r²SCAN+rVV10 predicts that a surface W atom (bonded to 10 W, and to N and C of the adsorbate; 0.1 Å above the adsorbate-free surface's top heavy atom) beside reacted Hf(NMe2)4 (split into C8H23HfN4 (on W) and H (on W)) on clean W(110) surface (coverage 0.88 per nm²) (remark: other products may be lower) has a shortest bond length W-W of 2.75 Å, a longest bond length W-W of 3.22 Å, a bond length W-N (to the adsorbate) of 2.18 Å and a bond length W-C (to the adsorbate) of 2.45 Å.